gallium mononitride, complex formed by Mn substituting for Ga and Be in an interstitial position (Mn_Ga–Be_i), charge +1, spin 5/2, about Cs symmetry, nucleus: Mn with 4 N at 1.97 to 2.18 Å and 1 Be at 2.28 Å, part of the defect and with the most spin | HSE06 (remark: not checked against measurements; the sign means little, as η is near 1) | quadrupole coupling eQVzz/h of ⁵⁵Mn -74.3 MHz | field-gradient asymmetry η 0.99